rev-vdW-DF2 run on O₃ on CO/Rh(111) at a precoverage of 9.9 CO/nm², 1.01 nm² surface supercell (remark: it may split as it lands) finished: sum of net atomic Bader charges over the adsorbate = -0.67 e, adsorption-induced work function change = -0.07 eV, upper end of the adsorbate's harmonic vibrational spectrum = 820 cm-1
optB88-vdW//rev-vdW-DF2 run on CH₃Cl* → CH₃* + Cl*, Al/Cu-terminated η2-CuAl(001), axes b < c < a (remark: the same calculation in rev-vdW-DF2 missed its lab check) finished: activation energy from the adsorbed reactant = 0.43 eV, apparent activation barrier, referenced to the gas-phase reactant = -0.05 eV